DFT results

PBE run on HfMo2N3 [C2/m], -1.6% uniaxial strain along [010] finished: volume = 10.6 Å³/atom